First-principles data

Within AM05, the neutral point defect In_Sc in cubic InN4Sc3 (Pm-3m) (32-site supercell, all Δμ = 0 relative to the elemental phases) (remark: doubtful: it includes the strain energy of another functional's geometry) is found to have a ΔEf of 4.55 eV.

Within DFT-PBEsol, N substituting for O in Li2MnO2 (P-3m1) (8.33% N) is found to have a net μ_spin per cell of 29 μ_B.